Formula & Case & Theory & Remark & Result \\
\hline
OH-terminated amorphous HfO₂ (6.7 OH nm⁻²) & reaction O-H* + Hf(NO3)4 → O-Hf(NO3)3* + HNO3 at a full inhibitor layer of aniline (bound by aniline + OH* → C6H6N* + H2O; 4.2 per nm²), less one molecule per cell,, 1.19 nm² supercell & r2SCAN+rVV10 & not checked against measurements; one patch of a glass that a learned potential made & energy of the separated products relative to the separated reactants -0.97 eV \\
amorphous SiO₂ after drying, with exposed, strained Si and a free OH coverage of 1.4 per nm² & bis(ethylcyclopentadienyl)ruthenium adsorbed on a full inhibitor layer of (dimethylamino)trimethylsilane (bound by SiMe3(NMe2) → SiC3H9* + C2H6N*; 0.7 per nm²), 1.45 nm² supercell, gas pressure 10 Pa & transition-state theory on ωB97M-V//r2SCAN+rVV10 & not checked against measurements; one patch of a glass that a learned potential made; the slab has a lower form; with estimated vibrations & log10(θ) at adsorption-desorption equilibrium for the intact molecule, 250 °C, reactions ignored -4.2 \\
H-terminated Si₀.₅Ge₀.₅(100)-(2×1) (one H per dimer atom) & reaction Ge-H* + Si3H8 → Ge-SiH(SiH3)2* + H2, 1.22 nm² supercell, gas pressure 10 Pa & transition-state theory on optB88-vdW//r2SCAN+rVV10 & not checked against measurements; one random arrangement of the alloy & log10 k_des (k_des in s⁻¹) for the gaseous product at 250 °C 12.2 \\
clean (0001) surface of cobalt & reaction RuCpEt(CO)2 → Ru(C5H5)(CO)2* + Et* (RuCpEt(CO)2 = dicarbonyl(cyclopentadienyl)(ethyl)ruthenium), 0.84 nm² supercell & r2SCAN+rVV10 & this method missed its lab check on barriers; a lower path may exist; a structure isn't fully relaxed & activation barrier from the adsorbed state 0.78 eV; ΔE_TS (vs. separated reactants) -1.51 eV \\
Si(100)-(2×1) surface with one NH₂ and one H per dimer and all NH₂ groups aligned on one side of the row & methoxo(methyl)bis(methylcyclopentadienyl)hafnium adsorbed, 1.18 nm² supercell, gas pressure 10 Pa & transition-state theory on HSE06-D3(BJ)//r2SCAN+rVV10 & not checked against measurements; crowded by its periodic images & log10(θ) at adsorption-desorption equilibrium for the intact molecule, 250 °C, reactions ignored -7.7 \\
bare Mo(110) & reaction [C6H5N]H* + Mo(MeCp)(CO)2(NO) → [C6H5N]Mo(CO)2(NO)* + MeCpH (Mo(MeCp)(CO)2(NO) = dicarbonyl(methylcyclopentadienyl)(nitrosyl)molybdenum) at a full inhibitor layer of aniline (bound by aniline → C6H6N* + ½ H2; 2.6 per nm²), 1.54 nm² cell, gas at 10 Pa & transition-state theory on r2SCAN+rVV10 & not checked against measurements; an upper limit; from a constrained structure, not a true saddle; the final products' energy is unknown; the true top may be higher; with estimated vibrations & log10 of net reaction events per site per second at 150 °C, disregarding competing reactions -29.1; log10 of net reaction events per site per second at 250 °C, disregarding competing reactions -24.4; log10 of net reaction events per site per second at 350 °C, disregarding competing reactions -21.2 \\
bare Ru(0001) & reaction C4H10N* → C4H9N + H* at a full inhibitor layer of butylamine (bound by BuNH2 → C4H10N* + ½ H2; 2.5 per nm²), 1.57 nm² cell & r2SCAN+rVV10 & this method missed its lab check on layers' densities and losses & activation energy E_a 0.69 eV; reaction energy with products adsorbed -0.05 eV; reaction energy with products at infinite separation 1.70 eV; reaction energy for desorption of the gaseous product 1.75 eV \\
amorphous Ta2O5 with 4.7 OH per nm², carrying the product of O-H* + Ru(EtCp)(NC4H4) → O-Ru(EtCp)* + pyrrole & H2 adsorbed, 1.27 nm² cell, gas at 10 Pa & transition-state theory on HSE06-D3(BJ)//r2SCAN+rVV10 & not checked against measurements; one patch of a glass that a learned potential made; the slab has a lower form & log10(θ) at adsorption-desorption equilibrium for the intact molecule, 250 °C, reactions ignored -7.5 \\